formula, space group, case, functional, remark, effective mass of electrons [m_0]
Li2SiN2, I4/mmm, on the lattice of Li2CN2, PBEsol, -, 0.29
SrCa2F6, P-31m, -, r²SCAN+D3(BJ), -, 0.58
CsAg2RhCl6, R-3, -, PBEsol, -, 2.52
In2Al2AsSb3, Pmm2, -, TM, doubtful, 0.14
LiNaMoO4, I-4, -, BEEF-vdW, -, 8.00
YAgS2, P-421m, -, PBEsol, -, 0.46
Mg2PdO4, Cmmm, -, SCAN+rVV10, doubtful, 0.71
Be2STe, I-42d, -, PBEsol+D3(BJ)+SOC, doubtful, 0.34
chalcopyrite LiGaTe2, -, -, PBEsol, doubtful, 0.50
BTaO4, F-43m, -, SCAN, -, 0.65
MgBeHg2Te4, I-42m, -, HSE06, -, 0.11
Mg2Hg3Te5, I-4m2, -, LDA, -, 0.04
CuCdInS3, Cm, -, r²SCAN, doubtful: the gap is so narrow that the bands may be inverted, 0.08
MgHgTe2, P3m1, -, rev-vdW-DF2, doubtful: the gap is so narrow that the bands may be inverted, 0.03
AgScSe2, I-42d, -, MS-PBEl, -, 1.10
CaPb3F8, Pm-3m, -, optPBE-vdW, -, 2.15